First-principles data

## a-In-Zn-O (In:Zn = 1:3) containing an H_i defect, mean over sites
HSE06 hybrid DFT results
remark: a learned potential made the glass; not checked against measurements
lowest single-hop barrier, charge +1, proton hopping to another O: 0.60 eV